Computed values

Formula & Symmetry & Theory & Average volume per atom [Å3/atom] \\
\hline
AuGa5Te8 & P-42m & GGA-PBEsol & 29.9 \\
monoclinic Ag$_2$CdSnSe$_4$ & Pm, monoclinic & PET-OMAD-S (machine-learned potential) & 27.3 \\